Simulation summary

monoclinic LuScLa$_{2}$O$_{6}$ (space group Pm) by SevenNet-l3i5+D3(BJ) (machine-learned potential) → volume 14.4 Å³/atom
monoclinic ordered Ta$_{0.5}$Nb$_{0.5}$S$_{2}$ (space group Cm) by PBE+D3(BJ) → volume 18.6 Å³/atom
ScIn3O6 (space group R3) by MACE-MPA-0+D3(BJ) (machine-learned potential) → volume 12.7 Å³/atom
cubic ordered Cd$_{0.5}$Zn$_{0.5}$Al$_{2}$O$_{4}$ (space group F$\bar{4}$3m) by MACE-MPA-0 (machine-learned potential) → volume 10.3 Å³/atom
Hf2Sn2Te3SSe4 (space group P1, No. 1) by PET-OMat-S (machine-learned potential) → volume 36.8 Å³/atom
trigonal SnSi$_{2}$C$_{3}$ (space group P3m1) by LDA → volume 11.7 Å³/atom
orthorhombic titanium monosilicide (TiSi) (space group Cmmm) by PET-OMat-S (machine-learned potential) → volume 14.6 Å³/atom
tetragonal TaTiZrScO$_{8}$ (space group I$\bar{4}$) by SevenNet-l3i5+D3(BJ) (machine-learned potential) → volume 10.6 Å³/atom